Crystal; Case; Theory; Remark; ΔEB(Zn 2p3/2) relative to the substrate line [eV]
hydroxylated wurtzite ZnO(0001), with 5.6 bridging OH per nm²; "surface Zn atom (bonded to 4 O, and to N of the adsorbate; 1.1 Å below the adsorbate-free surface's top heavy atom) beside the adsorbed product of the step O-H* + Sn(iPr)(NMe2)3 → O-Sn(iPr)(NMe2)2* + HNMe2, coverage 0.92 per nm²"; HSE06 ΔSCF on r2SCAN+rVV10 geometries; "its lab check passed, but had no case like this; the slab has an unscreened polarization field; the slab's own field lowers the top's lines by roughly 0.2 eV against the substrate's; the product may have lower forms"; -0.06